Calculated properties

Within r2SCAN, the (001) surface of Cu2ZnSnSe2S2 (Fmm2) (remark: may be polar) is found to have a γ_surf of 0.87 J m⁻².

triclinic Ca2SnSiO4I2 (P-1, no. 2) was studied in r2SCAN, where its heat of formation equals -2.46 eV/atom.